Simulation summary

At the RPBE//rev-vdW-DF2 level, adsorbed N atoms on the Si-terminated RhSi(011) facet, MnP prototype, axis order b < a < c (cell cross-section 1.58 nm^2) (remark: not checked against measurements; the surface itself rearranges; at best metastable in rev-vdW-DF2; may be far too high, as forms that rebuild the surface were set aside) shows a mean formation energy per adsorbate (12.6 per nm², against N2(g)) of 1.07 eV.
At the RPBE//rev-vdW-DF2 level, Mo(110) bearing a Cp adlayer (cell cross-section 1.12 nm^2) (remark: not checked against measurements; at best metastable in rev-vdW-DF2; a forced packing, past saturation) shows a mean formation energy per adsorbate (4.5 per nm², against CH4(g) and H2(g)) of 6.63 eV.